With r2SCAN ΔSCF on HSE06 geometries, we obtain for an O atom (bonded to 1 Si at 1.68 Å and 2 Hf at 2.20 to 2.23 Å; 4.1 Å from the defect's centre; at the interface) at an O vacancy with added 2 H (charge +4; 0.9 Å into the amorphous SiO2 from the interface) in a stack of m-HfO₂(001) on a-SiO₂ (remark: atoms' shifts narrowly missed their lab check; one small model of the interface; includes a wider rearrangement of the stack; atoms move off their sites; the passivant doesn't stay bonded at the defect; the defect has rebonded away from its first site) an O 1s CLS vs. the average BE in the defect-free m-HfO₂ interior of 2.47 eV.

Calculations on a Zn atom (bonded to 3 O; to 4 O without the defect; 1.72 Å from the defect) at an O vacancy (charge 0; the missing O was bonded to 1 In, 1 Ga and 2 Zn; nearest metals Ga at 1.7 Å, Zn at 1.7 Å, Zn at 1.9 Å, In at 2.8 Å and Ga at 3.5 Å) in amorphous oxide with a metal composition of In:Ga:Zn = 1:3:6 with LAK on r2SCAN geometries (remark: such values missed their lab check; a learned potential made the glass) yield a zinc-67 quadrupolar coupling C_Q of 25.7 MHz.

With r2SCAN+rVV10 on r2SCAN geometries, we obtain for an added lanthanum atom in amorphous SiO₂ with OH/Si = 1/6 (q = +2, EF = Eg/2 above the VBM, average of the lowest-energy sites of all cells) (remark: not checked against measurements; the glass is a bond-switching model; charge or spin leaves the guest in some cells) a solution energy with respect to elemental bulk La of -1.62 eV and an insertion energy relative to an isolated La atom of -5.83 eV.

With r2SCAN+rVV10, we obtain for AlI3 adsorbed on hydroxylated α-Al2O3(0001), with 15.3 bridging OH per nm² (coverage 0.73 per nm², intact) a closest bonding distance of adsorbate Al to surface O of 1.97 Å, a smallest H-acceptor separation among surface-donated O-H···I hydrogen bonds of 2.35 Å and a maximum adsorption-induced Al–I bond length change of 0.334 Å.